Calculated properties

Within HSE06+D3(BJ), trigonal Hf2ZrS4Se2 (space group P3m1, no. 156) is found to have a theoretical largest spacing between adjacent energy levels near the Fermi level of 1.280 eV and a theoretical E_gap (HOMO-LUMO) of 1.280 eV.

tetragonal AuAg2Sn (space group I-4m2, no. 119) was studied in HISS, where its theoretical E_g equals 0.00 eV.

Within r2SCAN+D3(BJ)-ATM, TiTa2C2 (space group C2/c) is found to have a DOS near E_F (about ±0.4 eV) of 0.477 states/eV per atom.

Within r2SCAN+SOC, a C(B) center (site 1 of 3) in orthorhombic NbVMo2B4 (space group Amm2, no. 38) (1-in-12 replacement) is found to have a DOS near E_F (about ±0.4 eV) of 0.412 states/eV per atom.

a (10-10)-oriented hexagonal Cu11Al surface (space group P-62m, no. 189) (3.8 Å thick film) was studied in HSEsol (remark: doubtful: it includes the strain energy of another functional's geometry), where its E_surf equals 1.75 J/m².

Within HISS, a Cu(Ti) center in tetragonal Ti2Ag (space group I4/mmm, no. 139) (1-in-18 replacement) is found to have a DOS near E_F (about ±0.4 eV) of 0.403 states/eV per atom.

Within PBEsol, a neutral Au vacancy in Ni2AuInSb (space group P3m1) (45-atom cell, from the pure elements) is found to have an energy of formation of 0.85 eV.

A neutral C vacancy (site 6 of 8) in W3Si5C8 (space group Pm) (64-atom cell) was studied in PBEsol, where its DOS near E_F (about ±0.4 eV) equals 0.353 states/eV per atom.

a (001)-oriented orthorhombic AgCu2Al surface (space group Pmmn, no. 59) (14.0 Å thick film) was studied in vdW-DF-C09, where its DOS near E_F (about ±0.2 eV) equals 0.278 states/eV per atom.

Within MACE-MPA-0 (machine-learned potential), hexagonal Mg4Pt2GaSi (space group P-6m2, no. 187) is found to have an E_form of -0.64 eV per atom.

A neutral V(Mg) center (site 1 of 2) in monoclinic Mg3HfTi2N6 (space group C2/m, no. 12) (48-atom cell, chemical potentials of the pure elements) was studied in MS-B86bl (remark: doubtful: it includes the strain energy of another functional's geometry), where its energy of formation equals 5.24 eV.

A N(O) center in cubic La3AlO (space group Pm-3m, no. 221) (1-in-8 replacement) was studied in SevenNet-l3i5 (machine-learned potential), where its substitutional energy equals 2.79 eV.

Within HSE06, a (110)-oriented tetragonal Ag7Cu3 surface (space group P4mm, no. 99) (8.0 Å thick film) (remark: doubtful: it includes the strain energy of another functional's geometry) is found to have an E_surf of 0.93 J/m².

orthorhombic TiNbTa4Ni2Al16 (space group Fmm2, no. 42) was studied in PBEsol, where its DOS near E_F (about ±0.4 eV) equals 0.492 states/eV per atom and its excess enthalpy over a mechanical mixture of Fmmm TiTa2NiAl8 and Fmmm NbTa2NiAl8 equals 0.821 meV atom⁻¹.

A neutral Y(Sb) center in monoclinic K2YSbS4 (space group P2/m, no. 10) (32 atoms per supercell) was studied in r2SCAN, where its theoretical largest spacing between adjacent energy levels near the Fermi level equals 2.300 eV and its theoretical E_gap (HOMO-LUMO) equals 2.300 eV.

Within optB88-vdW, a neutral V(W) center in tetragonal Ti2WNi (space group P4/mmm, no. 123) (32 atoms per supercell) is found to have a DOS near E_F (about ±0.4 eV) of 0.996 states/eV per atom.

a (100)-oriented tetragonal Li2AgAsS4 surface (space group I-42m, no. 121) (5.5 Å thick film) was studied in PBEsol, where its electron affinity χ equals 3.99 eV.

a (100)-oriented tetragonal CdZn4S4Se surface (space group I-4m2, no. 119) (3.9 Å thick film) was studied in PBEsol, where its IP equals 5.85 eV.

a (110)-oriented tetragonal Pt4AuCu surface (space group P4/mmm, no. 123) (7.8 Å thick film) was studied in vdW-DF3-opt1, where its DOS near E_F (about ±0.2 eV) equals 1.199 states/eV per atom.

Within HSE06, the (10-10) surface of Sn2GeSi (space group P-3m1) (3.7 Å film, hydrogen-capped) is found to have an IP of 4.67 eV.

Within r2SCAN, a (110)-oriented tetragonal FeCoNi surface (space group P4/mmm, no. 123) (6.9 Å thick film) is found to have a work function of 4.45 eV.

orthorhombic TiNb2Ge (space group Cmcm, no. 63) was studied in HSE06, where its atomic volume equals 16.5 Å^3/atom.

A neutral Cu vacancy in CuCrO4 (space group C2/c) (36-atom cell, from the pure elements) was studied in HSE06 (remark: doubtful: it includes the strain energy of another functional's geometry), where its energy of formation equals 2.29 eV.

Within PBEsol, a Cd(Ga) center in orthorhombic Ti4GaN2 (space group Cmcm, no. 63) (1-in-6 replacement) is found to have a substitutional energy of 1.70 eV.

a (010)-oriented monoclinic PdCo3SiGe3 surface (space group Cm, no. 8) (7.1 Å thick film) was studied in HSE06 (remark: doubtful: it includes the strain energy of another functional's geometry), where its E_surf equals 1.50 J/m².

Within PET-OMat-S (machine-learned potential), trigonal UCu2P2 (space group P-3m1, no. 164) is found to have an atomic volume of 16.8 Å^3/atom.

Within r2SCAN, tetragonal Rb2MnF5 (space group P4/mmm, no. 123) (remark: not the ground state) is found to have a G_VRH of 12.92 GPa, a VRH-averaged elastic modulus E of 33.03 GPa, a C11 of 42.21 GPa, a C12 of 4.64 GPa, a C13 of 14.68 GPa and a C33 of 90.47 GPa.

triclinic Ti3Au3Zn3AlGa2 (space group P-1, no. 2) was studied in r2SCAN, where its E_form equals -0.39 eV per atom.

A nanosheet of monoclinic HfZr3S8 (space group P2/m, no. 10) (N = 2 layers) was studied in r2SCAN+D3(BJ), where its cleavage energy E_cl equals 0.37 J/m².

Within PET-OMAD-S (machine-learned potential), a neutral V(C) center (next to 3 Hf and 3 Nb) in trigonal Hf2NbC3 (space group P-3m1, no. 164) (24-atom cell, chemical potentials of the pure elements) is found to have an energy of formation of 1.26 eV.

Within r2SCAN+SOC, a neutral La(i) center in tetragonal La2Pd4Zn3In (space group P-4m2, no. 115) (30-atom cell, chemical potentials of the pure elements) (remark: doubtful: the cell's symmetry or starting geometry may have kept it from a lower structure) is found to have an energy of formation of 3.25 eV.

A neutral V(S) center (next to 1 Sb) in triclinic HSbS2 (space group P-1, no. 2) (32-atom cell, chemical potentials of the pure elements) was studied in LDA (remark: doubtful: it includes the strain energy of another functional's geometry), where its energy of formation equals 1.46 eV.